Simulation summary

At the r2SCAN on r2SCAN+rVV10 geometries level, intact adsorbed AlCl3 on α-cristobalite SiO2(101) with 4.9 Si-CH3 per nm² (coverage 0.61 per nm²) shows a change in vacuum level on adsorption (after minus before) of 0.84 eV.

According to HSE06 ΔSCF, a Si atom (bonded to 4 O at 1.61 to 1.63 Å; 4.8 Å into the amorphous SiO2 from the interface) in a stack of SiO2 on a 4H-SiC(11-20) substrate (remark: atoms' shifts narrowly missed their lab check; one small model of the interface; the frozen core made Si's shifts 12% too large in test molecules; includes this model's interface dipole) has a Si 2p binding energy shift relative to the average inside the 4H-SiC of 2.41 eV.